When TaNbAu3 intermetallic (space group Cmcm) is calculated with DFT-r2SCAN, the near-Fermi-level density of states (DOS, window half-width ≈ 0.4 eV) is 0.643 states/eV per atom, the ω_max(Γ) of the simulation cell is 194.0 cm⁻¹ and the ΔE_mix vs. I4/mmm Nb2Au3 and I4/mmm Ta2Au3 is -1.765 meV per atom.